First-principles data

## freestanding HfO<sub>2</sub> membrane with (101) faces and 10 cation layers, derived from the polar oIII polymorph (Pca2_1), polar axis c, bare
r²SCAN+rVV10 results
remark: not checked against measurements; it may have no barrier to the lower form; only metastable
mean bond length in cation layer 1 (counted from the polarization's positive face): 2.031 Å
mean bond length in cation layer 2 (counted from the polarization's positive face): 2.140 Å
mean bond length in cation layer 3 (counted from the polarization's positive face): 2.118 Å
mean bond length in cation layer 4 (counted from the polarization's positive face): 2.131 Å
mean bond length in cation layer 5 (counted from the polarization's positive face): 2.123 Å
mean bond length in cation layer 6 (counted from the polarization's positive face): 2.117 Å

## a free-standing (111) film of 5 cation layers cut from polar orthorhombic (Pca21) Hf0.5Zr0.5O2, polar axis c, Hf and Zr in alternate planes, with 2 H2O taken up on each face per 45 Å² cell
r²SCAN+rVV10 results
remark: not checked against measurements
mean bond length in cation layer 1 (counted from the polarization's positive face): 2.124 Å
mean bond length in cation layer 2 (counted from the polarization's positive face): 2.134 Å
mean bond length in cation layer 3 (counted from the polarization's positive face): 2.131 Å
mean bond length in cation layer 4 (counted from the polarization's positive face): 2.131 Å
mean bond length in cation layer 5 (counted from the polarization's positive face): 2.130 Å

## a free-standing (011) film of 8 cation layers cut from polar orthorhombic (Pca21) ZrO2, polar axis c, with 3 × (O added as a peroxide) on each face per 38 Å² cell
r²SCAN+rVV10 results
remark: not checked against measurements
mean bond length in cation layer 1 (counted from the polarization's positive face): 2.169 Å
mean bond length in cation layer 2 (counted from the polarization's positive face): 2.140 Å
mean bond length in cation layer 3 (counted from the polarization's positive face): 2.128 Å
mean bond length in cation layer 4 (counted from the polarization's positive face): 2.131 Å
mean bond length in cation layer 5 (counted from the polarization's positive face): 2.130 Å
mean bond length in cation layer 6 (counted from the polarization's positive face): 2.129 Å

## free-standing (110) film of 7 cation layers cut from zinc blende (F-43m) ZnO, indexed on a 4.5 × 4.5 × 4.5 Å cell, bare
r²SCAN+rVV10 results
remark: not checked against measurements
mean bond length in cation layer 1 (counted from the surface, mean of both faces): 1.877 Å
mean bond length in cation layer 2 (counted from the surface, mean of both faces): 1.968 Å
mean bond length in cation layer 3 (counted from the surface, mean of both faces): 1.971 Å
mean bond length in cation layer 4 (counted from the surface, mean of both faces): 1.969 Å